Calculated properties

Within DFT (r2SCAN), SrCdCu2As2 (space group P-3m1) is found to have a D(E) averaged from about 0.2 eV below to about 0.2 eV above EF of 0.098 states/eV per atom, a GH of 18.44 GPa, a VRH-averaged elastic modulus E of 50.99 GPa, an elastic constant C11 of 157.7 GPa, an elastic constant C12 of 61.57 GPa and an elastic constant C13 of 41.05 GPa.